Computed values

At the PET-OMat-S (machine-learned potential) level, a neutral Si vacancy (site 6 of 8) in Ir3PtNi4Si8 [Pm] (32-atom cell, from the pure elements) shows a defect formation enthalpy ΔHf of 1.96 eV. At the MACE-MPA-0 (machine-learned potential) level, a neutral Mg_Pd center (next to 8 Pd and 4 Sc) in MgScPd₆ [P4/mmm] (32-atom cell, from the pure elements) shows a defect formation enthalpy ΔHf of -0.66 eV. According to r2SCAN, a neutral Vac_Mg center (next to 12 Co and 4 Mg) in Mg₃HfCo₈ [P3m1] (36-atom cell, from the pure elements) has a defect formation enthalpy ΔHf of 2.21 eV. At the r2SCAN level, a neutral S_Sn center in a sheet of ZrSnS₄ (36-atom cell, from the pure elements) shows a defect formation enthalpy ΔHf of 3.23 eV. At the PBEsol level, a neutral Vac_Ru center in NbRu₂Fe [Fm-3m] (32-atom cell, from the pure elements) shows a defect formation enthalpy ΔHf of 1.80 eV. According to r2SCAN, a neutral Vac_In center in Mg₂Rh₃In [Cmmm] (54-atom cell, from the pure elements) has a defect formation enthalpy ΔHf of 4.06 eV. At the optB88-vdW level, a neutral Vac_Al center (site 3 of 3) in Y₂NiAl₈ [P4/mmm] (33-atom cell, from the pure elements) (remark: doubtful: it includes the strain energy of another functional's geometry) shows a defect formation enthalpy ΔHf of 1.37 eV. According to PBEsol, a neutral Vac_Cd center (site 5 of 8) in ordered CdS₀.₃₇₅Se₀.₆₂₅ [P3m1] (48-atom cell, from the pure elements) (remark: doubtful) has a defect formation enthalpy ΔHf of 3.43 eV. According to r2SCAN, a neutral Hf_Al center in HfPt₅Al [P4/mmm] (28-atom cell, from the pure elements) has a defect formation enthalpy ΔHf of 1.14 eV. At the r²SCAN+D3(BJ) level, a neutral Vac_Hf center (3-fold site) in Hf₄C₃S [R-3m] (32-atom cell, from the pure elements) shows a defect formation enthalpy ΔHf of 3.14 eV. At the r²SCAN+SOC level, a neutral Vac_Cu center in ZrCuSn [P6₃mc] (36-atom cell, from the pure elements) shows a defect formation enthalpy ΔHf of 0.35 eV. According to r2SCAN, a neutral In vacancy (site 4 of 4) in In4Al2P3As3 [Pmm2] (24-atom cell, from the pure elements) has a defect formation enthalpy ΔHf of 3.22 eV. According to PBEsol, a neutral Ge vacancy (site 2 of 2) in Sn5Ge2Si3 [Imm2] (30-atom cell, from the pure elements) has a defect formation enthalpy ΔHf of 1.66 eV. According to rMS-RPBEl, a neutral Cᵢ center in Ti₂CGe [R-3m] (28-atom cell, from the pure elements) (remark: doubtful: it includes the strain energy of another functional's geometry) has a defect formation enthalpy ΔHf of 1.60 eV. At the MACE-MPA-0 (machine-learned potential) level, a neutral Pb_Zn center in Rb₄Zn₂PbSn [Amm2] (32-atom cell, from the pure elements) shows a defect formation enthalpy ΔHf of 0.06 eV. According to PBEsol, a neutral Cu vacancy in Ti6CuZn [P4/mmm] (32-atom cell, from the pure elements) has a defect formation enthalpy ΔHf of 2.58 eV.